Calculated properties

With ωB97X-D3(BJ), we obtain for gaseous RuF3(OH) (name: trifluoro(hydroxo)ruthenium) (remark: a ground state's spin is unsure) a largest F-Ru-O angle of 165 degrees.